Formula, Symmetry, Theory, Result
Re3Tc, "P63/mmc, #194", r2SCAN, imaginary part of the interband dielectric function at 3 eV 29; imaginary part of the interband dielectric function at 5 eV 18
Ir3ZnIn2, "P4/mmm, #123", r2SCAN, imaginary part of the interband dielectric function at 0.5 eV 33; imaginary part of the interband dielectric function at 0.75 eV 23; imaginary part of the interband dielectric function at 1 eV 22; imaginary part of the interband dielectric function at 1.25 eV 22; imaginary part of the interband dielectric function at 1.5 eV 21; imaginary part of the interband dielectric function at 2 eV 19
Sr2Mg5Zn5, Pmmm, r2SCAN, imaginary part of the interband dielectric function at 0.5 eV 45; imaginary part of the interband dielectric function at 0.75 eV 17; imaginary part of the interband dielectric function at 1 eV 21; imaginary part of the interband dielectric function at 1.25 eV 33; imaginary part of the interband dielectric function at 1.5 eV 31; imaginary part of the interband dielectric function at 2 eV 18
distrontium germanide, "P63/mmc, #194", r2SCAN, imaginary part of the interband dielectric function at 0.5 eV 1.7; imaginary part of the interband dielectric function at 0.75 eV 2.1; imaginary part of the interband dielectric function at 1 eV 7.0; imaginary part of the interband dielectric function at 1.25 eV 12; imaginary part of the interband dielectric function at 1.5 eV 13; imaginary part of the interband dielectric function at 2 eV 19
Ti2Ga3, Fdd2, r2SCAN, imaginary part of the interband dielectric function at 3 eV 15; imaginary part of the interband dielectric function at 5 eV 16
LaYAl2, "Fm-3m, #225", r2SCAN, imaginary part of the interband dielectric function at 0.5 eV 4.6; imaginary part of the interband dielectric function at 0.75 eV 15; imaginary part of the interband dielectric function at 1 eV 29; imaginary part of the interband dielectric function at 1.25 eV 36; imaginary part of the interband dielectric function at 1.5 eV 47; imaginary part of the interband dielectric function at 2 eV 28
HfCuSn, P63mc, r2SCAN, imaginary part of the interband dielectric function at 0.5 eV 28; imaginary part of the interband dielectric function at 0.75 eV 24; imaginary part of the interband dielectric function at 1 eV 22; imaginary part of the interband dielectric function at 1.25 eV 21; imaginary part of the interband dielectric function at 1.5 eV 27; imaginary part of the interband dielectric function at 2 eV 18
ScPt2Si2, "C2/m, #12", r2SCAN, imaginary part of the interband dielectric function at 3 eV 11; imaginary part of the interband dielectric function at 5 eV 8.3
Ta6RhPd, "Pm-3, #200", r2SCAN, imaginary part of the interband dielectric function at 3 eV 16; imaginary part of the interband dielectric function at 5 eV 9.5
Co2Ni7, P-31m, r2SCAN, imaginary part of the interband dielectric function at 0.5 eV 89; imaginary part of the interband dielectric function at 0.75 eV 49; imaginary part of the interband dielectric function at 1 eV 32; imaginary part of the interband dielectric function at 1.25 eV 28; imaginary part of the interband dielectric function at 1.5 eV 26; imaginary part of the interband dielectric function at 2 eV 22
Sc6Sb2As3Te, C2/m, r2SCAN, imaginary part of the interband dielectric function at 3 eV 15; imaginary part of the interband dielectric function at 5 eV 8.1
Nb3CP, "Cmcm, #63", r2SCAN, imaginary part of the interband dielectric function at 3 eV 16; imaginary part of the interband dielectric function at 5 eV 11
SrAgGa3, "Cmcm, #63", r2SCAN, imaginary part of the interband dielectric function at 0.5 eV 43; imaginary part of the interband dielectric function at 0.75 eV 39; imaginary part of the interband dielectric function at 1 eV 45; imaginary part of the interband dielectric function at 1.25 eV 31; imaginary part of the interband dielectric function at 1.5 eV 25; imaginary part of the interband dielectric function at 2 eV 16
Hf2GaGe, "P21/m, #11", r2SCAN, imaginary part of the interband dielectric function at 3 eV 14; imaginary part of the interband dielectric function at 5 eV 11
CaAuIn, P-6m2, r2SCAN, imaginary part of the interband dielectric function at 3 eV 8.0; imaginary part of the interband dielectric function at 5 eV 6.7
EuPt2Si2, "I4/mmm, #139", r2SCAN, imaginary part of the interband dielectric function at 3 eV 7.1; imaginary part of the interband dielectric function at 5 eV 6.6
Sc4MgRh2Ga, "R-3m, #166", r2SCAN, imaginary part of the interband dielectric function at 0.5 eV 74; imaginary part of the interband dielectric function at 0.75 eV 51; imaginary part of the interband dielectric function at 1 eV 33; imaginary part of the interband dielectric function at 1.25 eV 21; imaginary part of the interband dielectric function at 1.5 eV 12; imaginary part of the interband dielectric function at 2 eV 8.4
Ni3PdSe8, "C2/m, #12", r²SCAN+rVV10, imaginary part of the interband dielectric function at 0.5 eV 12; imaginary part of the interband dielectric function at 0.75 eV 15; imaginary part of the interband dielectric function at 1 eV 27; imaginary part of the interband dielectric function at 1.25 eV 28; imaginary part of the interband dielectric function at 1.5 eV 28; imaginary part of the interband dielectric function at 2 eV 21
V3Zn2N, "P4132, #213", r2SCAN, imaginary part of the interband dielectric function at 3 eV 16; imaginary part of the interband dielectric function at 5 eV 11
SrPa4O10, "I4/mmm, #139", r2SCAN, imaginary part of the interband dielectric function at 0.5 eV 25; imaginary part of the interband dielectric function at 0.75 eV 7.9; imaginary part of the interband dielectric function at 1 eV 3.5; imaginary part of the interband dielectric function at 1.25 eV 2.5; imaginary part of the interband dielectric function at 1.5 eV 0.88; imaginary part of the interband dielectric function at 2 eV 0.51
SrLa4Pt4, "I4/m, #87", r2SCAN, imaginary part of the interband dielectric function at 0.5 eV 51; imaginary part of the interband dielectric function at 0.75 eV 30; imaginary part of the interband dielectric function at 1 eV 24; imaginary part of the interband dielectric function at 1.25 eV 28; imaginary part of the interband dielectric function at 1.5 eV 28; imaginary part of the interband dielectric function at 2 eV 9.5
nickel polonide, "P63/mmc, #194", r2SCAN, imaginary part of the interband dielectric function at 0.5 eV 79; imaginary part of the interband dielectric function at 0.75 eV 39; imaginary part of the interband dielectric function at 1 eV 23; imaginary part of the interband dielectric function at 1.25 eV 21; imaginary part of the interband dielectric function at 1.5 eV 21; imaginary part of the interband dielectric function at 2 eV 16
BiPdSnO6, "P-31c, #163", r2SCAN, imaginary part of the interband dielectric function at 3 eV 4.6; imaginary part of the interband dielectric function at 5 eV 5.3
IrSnP, "P21/c, #14", r2SCAN, imaginary part of the interband dielectric function at 0.5 eV 66; imaginary part of the interband dielectric function at 0.75 eV 49; imaginary part of the interband dielectric function at 1 eV 28; imaginary part of the interband dielectric function at 1.25 eV 19; imaginary part of the interband dielectric function at 1.5 eV 15; imaginary part of the interband dielectric function at 2 eV 8.7
YHf2Ga4, I4/mmm, r2SCAN, imaginary part of the interband dielectric function at 3 eV 14; imaginary part of the interband dielectric function at 5 eV 9.3
TiNbMoRh, "P4mm, #99", r2SCAN, imaginary part of the interband dielectric function at 3 eV 18; imaginary part of the interband dielectric function at 5 eV 15
Sc2Rh5SnSi2, P4/mbm, r2SCAN, imaginary part of the interband dielectric function at 3 eV 14; imaginary part of the interband dielectric function at 5 eV 8.6
Ba2NiSi3, "Fmmm, #69", r2SCAN, imaginary part of the interband dielectric function at 0.5 eV 47; imaginary part of the interband dielectric function at 0.75 eV 34; imaginary part of the interband dielectric function at 1 eV 21; imaginary part of the interband dielectric function at 1.25 eV 13; imaginary part of the interband dielectric function at 1.5 eV 8.5; imaginary part of the interband dielectric function at 2 eV 7.3
LaPd2Au4, "I4/mmm, #139", r2SCAN, imaginary part of the interband dielectric function at 0.5 eV 17; imaginary part of the interband dielectric function at 0.75 eV 39; imaginary part of the interband dielectric function at 1 eV 46; imaginary part of the interband dielectric function at 1.25 eV 39; imaginary part of the interband dielectric function at 1.5 eV 26; imaginary part of the interband dielectric function at 2 eV 15
Pr3TiSb5, "P63/mcm, #193", r²SCAN+rVV10, imaginary part of the interband dielectric function at 0.5 eV 26; imaginary part of the interband dielectric function at 0.75 eV 29; imaginary part of the interband dielectric function at 1 eV 20; imaginary part of the interband dielectric function at 1.25 eV 18; imaginary part of the interband dielectric function at 1.5 eV 23; imaginary part of the interband dielectric function at 2 eV 22
Y2BiSb, "I41/amd, #141", r²SCAN+rVV10, imaginary part of the interband dielectric function at 3 eV 12; imaginary part of the interband dielectric function at 5 eV 8.9
ScPd9Al2, "P4/mmm, #123", r2SCAN, imaginary part of the interband dielectric function at 3 eV 12; imaginary part of the interband dielectric function at 5 eV 6.1